Fe11Ga13O32 (space group P-1) was studied in r2SCAN+U, where its electron effective mass for density of states calculations equals 4.5 m_0, its CB effective density of states at 300 K equals 2.4e+20 cm^-3, its energy difference from the first conduction band to the next with the same spin equals 0.08 eV, its energy offset to the CBM of the other spin channel equals 0.01 eV, its hole effective mass m_p* equals 12 m_0 and its hole DOS effective mass equals 4.9 m_0.
Within r2SCAN, SrIr2Al2 (space group P4/nmm, #129) is found to have a volume per atom of 18.9 Å³/atom.